Calculated properties

crystal, system, theory, remark, result
"NH2/NH-terminated amorphous Si3N4 (4.3 NH2/nm², 4.3 NH/nm²)", "bis(cyclopentadienyl)ruthenium adsorbed on a full inhibitor layer of acetylacetone (enol) (bound by Hacac + NH2* → C5H7O2* + NH3; 3.4 per nm²), 1.16 nm² cell", transition-state theory on ωB97M-V//r²SCAN+rVV10, not checked against measurements; one patch of a glass that a learned potential made; the slab has a lower form; with estimated vibrations, Arrhenius activation energy of molecular desorption (250 °C) 0.61 eV; log10 of the rate constant of molecular desorption in s⁻¹ (150 °C) 9.0; log10 of the rate constant of molecular desorption in s⁻¹ (250 °C) 10.4; log10 of the rate constant of molecular desorption in s⁻¹ (350 °C) 11.4
pristine W(110), "triethylaluminium adsorbed on a full inhibitor layer of (dimethylamino)trimethylsilane (bound by SiMe3(NMe2) → SiC5H14N* + ½ H2; 2.0 per nm²), 1.48 nm² cell", transition-state theory on optB88-vdW//r²SCAN+rVV10, not checked against measurements; with estimated vibrations, Arrhenius activation energy of molecular desorption (250 °C) 0.65 eV; log10 of the rate constant of molecular desorption in s⁻¹ (150 °C) 9.7; log10 of the rate constant of molecular desorption in s⁻¹ (250 °C) 11.2; log10 of the rate constant of molecular desorption in s⁻¹ (350 °C) 12.2
amorphous Al2O3 with 7.2 OH per 100 Å² of surface, "GaCl3 adsorbed on a full inhibitor layer of (dimethylamino)trimethylsilane (bound by SiMe3(NMe2) + H* → SiC3H9* + C2H7N; 2.7 per nm²), less one molecule per cell,, 1.11 nm² cell", transition-state theory on optB88-vdW//r²SCAN+rVV10, not checked against measurements; one patch of a glass that a learned potential made; the slab has a lower form; with estimated vibrations, Arrhenius activation energy of molecular desorption (250 °C) 2.06 eV; log10 of the rate constant of molecular desorption in s⁻¹ (150 °C) -6.1; log10 of the rate constant of molecular desorption in s⁻¹ (250 °C) -1.3; log10 of the rate constant of molecular desorption in s⁻¹ (350 °C) 1.8
amorphous SiO2 with 4.1 OH per 100 Å² of surface, "1,2-ethanedithiol adsorbed, 1.45 nm² cell", transition-state theory on r²SCAN+rVV10, not checked against measurements; one patch of a glass that a learned potential made; the slab has a lower form, Arrhenius activation energy of molecular desorption (250 °C) 0.78 eV; log10 of the prefactor of molecular desorption in s⁻¹ (250 °C) 16.5; log10 of the rate constant of molecular desorption in s⁻¹ (150 °C) 7.2; log10 of the rate constant of molecular desorption in s⁻¹ (250 °C) 9.0; log10 of the rate constant of molecular desorption in s⁻¹ (350 °C) 10.2; log10 of the rate constant of molecular desorption in s⁻¹ (450 °C) 11.1
amorphous HfO2 with 6.7 OH per 100 Å² of surface, "MoCl5 adsorbed on a full inhibitor layer of acetic acid (bound by AcOH + OH* → C2H3O2* + H2O; 6.7 per nm²), less one molecule per cell,, 1.19 nm² cell", transition-state theory on r²SCAN+rVV10, not checked against measurements; one patch of a glass that a learned potential made; with estimated vibrations, Arrhenius activation energy of molecular desorption (400 °C) 1.42 eV; log10 of the prefactor of molecular desorption in s⁻¹ (400 °C) 19.1; log10 of the rate constant of molecular desorption in s⁻¹ (250 °C) 5.3; log10 of the rate constant of molecular desorption in s⁻¹ (400 °C) 8.4; log10 of the rate constant of molecular desorption in s⁻¹ (550 °C) 10.3
pristine Ru(0001), "HfCl4 adsorbed on a full inhibitor layer of (dimethylamino)trimethylsilane (bound by SiMe3(NMe2) → SiC5H14N* + ½ H2; 1.9 per nm²), less one molecule per cell,, 1.57 nm² cell", transition-state theory on r²SCAN+rVV10, not checked against measurements; with estimated vibrations, Arrhenius activation energy of molecular desorption (250 °C) 3.12 eV; log10 of the prefactor of molecular desorption in s⁻¹ (250 °C) 17.6; log10 of the rate constant of molecular desorption in s⁻¹ (150 °C) -19.6; log10 of the rate constant of molecular desorption in s⁻¹ (250 °C) -12.5; log10 of the rate constant of molecular desorption in s⁻¹ (350 °C) -7.6
clean TiN(100) surface, "1,2,4-triazole adsorbed, 1.16 nm² cell", transition-state theory on optB88-vdW//r²SCAN+rVV10, not checked against measurements, Arrhenius activation energy of molecular desorption (250 °C) 1.00 eV; log10 of the rate constant of molecular desorption in s⁻¹ (150 °C) 4.9; log10 of the rate constant of molecular desorption in s⁻¹ (250 °C) 7.2; log10 of the rate constant of molecular desorption in s⁻¹ (350 °C) 8.7; log10 of the rate constant of molecular desorption in s⁻¹ (450 °C) 9.8
clean C54-TiSi2(001) surface, "MoCl5 adsorbed on a full inhibitor layer of trimethoxy(propyl)silane (bound by Si(nPr)(OMe)3 → SiC5H13O2* + CH3O*; 1.3 per nm²), 1.57 nm² cell", transition-state theory on r²SCAN+rVV10, "not checked against measurements; the inhibitors move aside, over an unknown barrier; the slab has a lower form; with estimated vibrations", Arrhenius activation energy of molecular desorption (400 °C) 5.22 eV; log10 of the prefactor of molecular desorption in s⁻¹ (400 °C) 19.4; log10 of the rate constant of molecular desorption in s⁻¹ (250 °C) -30.9; log10 of the rate constant of molecular desorption in s⁻¹ (400 °C) -19.7; log10 of the rate constant of molecular desorption in s⁻¹ (550 °C) -12.6
pristine Mo(110), "bis(ethylcyclopentadienyl)ruthenium adsorbed on a full inhibitor layer of aniline (bound by aniline → C6H6N* + ½ H2; 2.6 per nm²), less one molecule per cell,, 1.54 nm² cell", transition-state theory on optB88-vdW//r²SCAN+rVV10, not checked against measurements; with estimated vibrations, Arrhenius activation energy of molecular desorption (250 °C) 1.15 eV; log10 of the rate constant of molecular desorption in s⁻¹ (150 °C) 4.7; log10 of the rate constant of molecular desorption in s⁻¹ (250 °C) 7.3; log10 of the rate constant of molecular desorption in s⁻¹ (350 °C) 9.1
pristine Cu(111), "bis(ethylcyclopentadienyl)ruthenium adsorbed on a full inhibitor layer of 2,2,6,6-tetramethyl-3,5-heptanedione (enol) (bound by Hthd → C11H19O2* + ½ H2; 1.3 per nm²), 1.48 nm² cell", transition-state theory on optB88-vdW//r²SCAN+rVV10, "not checked against measurements; the inhibitors move aside, over an unknown barrier; with estimated vibrations", Arrhenius activation energy of molecular desorption (250 °C) 0.92 eV; log10 of the rate constant of molecular desorption in s⁻¹ (150 °C) 7.3; log10 of the rate constant of molecular desorption in s⁻¹ (250 °C) 9.4; log10 of the rate constant of molecular desorption in s⁻¹ (350 °C) 10.8
amorphous TiO2 with 4.1 OH per 100 Å² of surface, "H2O adsorbed on a full inhibitor layer of aniline (bound by aniline + OH* → C6H6N* + H2O; 2.7 per nm²), 1.46 nm² cell", transition-state theory on optB88-vdW//r²SCAN+rVV10, r2SCAN+rVV10 missed its lab check on layers' densities and losses; one patch of a glass that a learned potential made, Arrhenius activation energy of molecular desorption (250 °C) 0.58 eV; log10 of the rate constant of molecular desorption in s⁻¹ (150 °C) 9.2; log10 of the rate constant of molecular desorption in s⁻¹ (250 °C) 10.6; log10 of the rate constant of molecular desorption in s⁻¹ (350 °C) 11.5; log10 of the rate constant of molecular desorption in s⁻¹ (450 °C) 12.1
amorphous Ta2O5 with 4.7 OH per nm², "MoOF4 adsorbed, 1.27 nm² cell", transition-state theory on ωB97M-V//r²SCAN+rVV10, not checked against measurements; includes a surface proton's move; one patch of a glass that a learned potential made; the slab has a lower form, Arrhenius activation energy of molecular desorption (250 °C) 1.61 eV; log10 of the rate constant of molecular desorption in s⁻¹ (150 °C) -0.9; log10 of the rate constant of molecular desorption in s⁻¹ (250 °C) 2.8; log10 of the rate constant of molecular desorption in s⁻¹ (350 °C) 5.2; log10 of the rate constant of molecular desorption in s⁻¹ (450 °C) 7.0